Simulation summary

acac* + HCOOH* → Hacac* + HCOO* on Mo(321), Hacac: acetylacetone (enol), acac: acetylacetonate by harmonic transition-state theory on optB88-vdW//rev-vdW-DF2 (remark: the same calculation in rev-vdW-DF2 missed its lab check on barriers; the barrier may be too low, as DFT didn't follow the whole path) => log10 of the forward rate constant in s⁻¹ at 200 °C, per site at unit coverages 2.6, log10 of the forward rate constant in s⁻¹ at 300 °C, per site at unit coverages 4.1, log10 of the forward rate constant in s⁻¹ at 400 °C, per site at unit coverages 5.2, common logarithm of the rate constant of the back reaction in s⁻¹ per site, at 300 °C and unit coverages 1.5
reaction Ru(Cp)* + O* → Ru(cyclo[CCHCHCHCH])* + OH* on Ru(0001) by harmonic transition-state theory on RPBE//rev-vdW-DF2 => log10 of the forward rate constant in s⁻¹ at 200 °C, per site at unit coverages -9.0, log10 of the forward rate constant in s⁻¹ at 300 °C, per site at unit coverages -5.3, log10 of the forward rate constant in s⁻¹ at 400 °C, per site at unit coverages -2.7, common logarithm of the rate constant of the back reaction in s⁻¹ per site, at 300 °C and unit coverages 5.8